Compound & System & Functional & Remark & Isotropic hyperfine constant a(²⁹Si) [MHz] & Anisotropic part b of the silicon-29 hyperfine interaction (where A∥ = a + 2b) [MHz] \\
\hline
4H-SiC & P-Ti pair (P$_{\mathrm{C}}$–Ti$_{\mathrm{Si}}$), 4H polytype, charge 0, spin 1/2, on the quasi-cubic site of C and the quasi-cubic site of Si, about Cs symmetry, nucleus: Si with 4 C at 1.83 to 1.90 Å, 3.23 Å from the atom with the most spin, mean of 2 alike & DD-PBE0 on HSE06 geometries & not fully relaxed; the isotropic part lacks core polarization & -16.2 & -1.03 \\